{"compound": "NiPtAs", "space_group": "P-62m", "method": "DFT-r2SCAN", "formation energy from the elements [eV per atom]": -0.1}
{"compound": "K2Fe3O2F7", "space_group": "No. 5", "method": "r²SCAN+U", "formation energy from the elements [eV per atom]": -2.5}
{"compound": "NaLu2HF6", "space_group": "C2", "method": "DFT-HSE06", "atomic volume [Å³/atom]": 13}
{"compound": "CsCu2F7", "space_group": "P4/mmm", "method": "DFT-r2SCAN", "site magnetic moment (max.) [μ_B]": 1.08, "saturation magnetisation μ_0M_s [T]": 0.00, "FM stabilisation energy against the most favourable competing order [meV per magnetic atom]": -328}
{"compound": "Be3ZrS4", "space_group": "No. 156", "method": "DFT-r2SCAN", "atomic volume [Å³/atom]": 15}
{"compound": "Na2Al2O(BO3)2", "space_group": "No. 149", "method": "r²SCAN+rVV10", "magnetization M [μB/atom]": 0.0}
{"compound": "HfAuAl", "space_group": "No. 216", "method": "HSE06 under pressure (with r²SCAN's cells and pressures)", "HSE06 volume deformation potential of the minimum direct band gap [eV]": -0.23}
{"compound": "KCuCoS2", "space_group": "No. 119", "method": "DFT-r2SCAN", "site magnetic moment (max.) [μ_B]": 2.16, "saturation magnetisation μ_0M_s [T]": 0.00}
{"compound": "CsMn4P3", "space_group": "P4/mmm", "method": "r²SCAN+rVV10", "atomic volume [Å³/atom]": 21}
{"compound": "ScPtAl2", "space_group": "No. 63", "method": "DFT-r2SCAN", "formation energy from the elements [eV per atom]": -1.0}
{"compound": "NiTcCl6", "space_group": "R-3", "method": "r²SCAN+rVV10", "formation energy from the elements [eV per atom]": -1.0}
{"compound": "K3TaTe4", "space_group": "I-43m", "method": "r²SCAN+rVV10", "magnetization M [μB/atom]": 0.0}
{"compound": "NbZn (1 1 0)", "space_group": "No. 123", "method": "DFT-r2SCAN", "surface energy per unit area [J m⁻²]": 2.1}
{"compound": "LiLuTe2", "space_group": "R-3m", "method": "DFT-HSE06", "atomic volume [Å³/atom]": 28}
{"compound": "RbTiCuAs2", "space_group": "No. 119", "method": "DFT-r2SCAN", "magnetization M [μB/atom]": 0.0}
{"compound": "CeReB4", "space_group": "No. 55", "method": "DFT-r2SCAN", "crystal density [g/cm³]": 9.58, "decomposition energy (negative if stable) [meV per atom]": -19, "cohesion energy [eV per atom]": 6.66, "electronic DOS g(E_F) [per eV per atom]": 0.32}
{"compound": "strontium hafnate", "space_group": "No. 167", "method": "PBEsol, harmonic", "lowest non-acoustic phonon frequency at Γ using the PBEsol functional (negative values denote imaginary modes) [cm-1]": -39, "ω_max(Γ) (PBEsol, no NAC) [cm-1]": 811, "PBEsol frequency of the softest cell-doubling mode (negative values denote imaginary modes) [cm-1]": 57, "most negative imaginary-mode wavenumber calculated with the PBEsol functional (0 if none) [cm-1]": -39, "ω_max (PBEsol phonons) [cm-1]": 811}
{"compound": "Cs3(OH)3·2H2O", "space_group": "No. 38", "method": "DFT-r2SCAN", "formation energy from the elements [eV per atom]": -1.3}
{"compound": "Co7Pd", "space_group": "No. 123", "method": "DFT-r2SCAN", "atomic volume [Å³/atom]": 12}
{"compound": "LaSiBO5", "space_group": "No. 144", "method": "DFT-r2SCAN", "magnetization M [μB/atom]": 0.0}
{"compound": "K2NaFe3Se4", "space_group": "No. 5", "method": "DFT-r2SCAN", "site magnetic moment (max.) [μ_B]": 3.25, "saturation magnetisation μ_0M_s [T]": 0.00, "FM stabilisation energy against the most favourable competing order [meV per magnetic atom]": -20.5}
{"compound": "AgAuS", "space_group": "No. 63", "method": "r²SCAN+rVV10", "atomic volume [Å³/atom]": 20}
{"compound": "radium oxide", "space_group": "No. 225", "method": "DFT-HSE06", "theoretical electronic band gap [eV]": 3.1}
{"compound": "HoCu2Ge2", "space_group": "I4/mmm", "method": "DFT-r2SCAN", "atomic volume [Å³/atom]": 16}